DFT results

| compound | space group | system | theory | result |
|---|---|---|---|---|
| NbMo$_{3}$CN | #44 | - | PBEsol | lowest Γ-point phonon frequency excluding acoustic modes (imaginary reported as negative) 133.1 cm⁻¹; e-ph coupling constant 0.389; 300 K electron mean free path 6.136 nm |
| zinc-blende BeSe | #216 | -1.2% (111) biaxial strain | SevenNet-l3i5 (machine-learned potential) | lowest Γ-point phonon frequency excluding acoustic modes (imaginary reported as negative) 479.8 cm⁻¹ |
| Ti$_{2}$GeAsTe$_{2}$ | #115 | cell parameters taken from Ti$_{2}$SiAsTe$_{2}$ | HSE06+D3(BJ) | lowest Γ-point phonon frequency excluding acoustic modes (imaginary reported as negative) 85.53 cm⁻¹ |
| In$_{4}$GeSb$_{2}$Te | #121 | - | PBEsol | lowest Γ-point phonon frequency excluding acoustic modes (imaginary reported as negative) 36.39 cm⁻¹; lattice thermal conductivity (κ$_{xx}$ + κ$_{yy}$ + κ$_{zz}$)/3 at room temperature 5.656 W/(m K); κ$_{L}$ perpendicular to c at room temperature 5.750 W/(m K); c-axis lattice thermal conductivity at room temperature 5.467 W/(m K); direction-averaged lattice contribution to the thermal conductivity at room temperature with every element isotopically pure 5.691 W/(m K) |
| Ta$_{2}$AlC | #166 | - | PET-MAD-S 1.6 (machine-learned potential) | lowest Γ-point phonon frequency excluding acoustic modes (imaginary reported as negative) 125.0 cm⁻¹ |
| Ge2ClF5 | I4mm | - | PBEsol | lowest Γ-point phonon frequency excluding acoustic modes (imaginary reported as negative) -63.41 cm⁻¹; ε$_{∞}$ (isotropic average) 2.975; isotropically averaged refractive index n(λ → ∞) 1.725; optical anisotropy Δn (n$_{e}$ − n$_{o}$) 0.233 |
| ordered In$_{0.8}$Ga$_{0.2}$Sb | #44 | - | PBEsol | lowest Γ-point phonon frequency excluding acoustic modes (imaginary reported as negative) 35.03 cm⁻¹ |
| CoNiSn$_{2}$ | #164 | - | PET-OMat-S (machine-learned potential) | lowest Γ-point phonon frequency excluding acoustic modes (imaginary reported as negative) 135.9 cm⁻¹ |
| AuInPd2 | Pmm2 | - | HSE06 | lowest Γ-point phonon frequency excluding acoustic modes (imaginary reported as negative) 70.65 cm⁻¹ |
| ordered Si$_{0.5}$Sn$_{0.5}$ | #8 | at 6 GPa | LDA | lowest Γ-point phonon frequency excluding acoustic modes (imaginary reported as negative) 39.11 cm⁻¹ |
| HfNbSe2Te2 | P-3m1 | on the lattice of HfTiSe2Te2 | HSE06+D3(BJ) | lowest Γ-point phonon frequency excluding acoustic modes (imaginary reported as negative) 38.53 cm⁻¹ |
| HfNb$_{3}$C$_{4}$ | #221 | - | HSE06 | lowest Γ-point phonon frequency excluding acoustic modes (imaginary reported as negative) 192.0 cm⁻¹ |